Simulation summary

SrSm2S2F4 (I4/mmm) by r2SCAN+rVV10 -> volume 16.6 Å3/atom
FeNb4S8 (P63/mmc), (0001) face by RPBE -> Ead of H using RPBE 0.25 eV, OH adsorption energy (RPBE) -0.54 eV, ΔE_H* − ΔE_OH* from RPBE 0.79 eV
TiPd4In3 (I4/mmm) by r²SCAN -> volume 16.9 Å3/atom
ScHf4N4 (I4/m) by r²SCAN -> F adsorption energy (r2SCAN) -2.516 eV